Computed values

Compound; Space group; System; Functional; Remark; (-/2-) defect level above the top of the valence band [eV]; (-/2-) defect level below the bottom of the conduction band [eV]
beta-Si3N4; P6_3/m, No. 176; Ba at the Si position; HSE06; the host's gap may be too narrow; 2.23; 3.54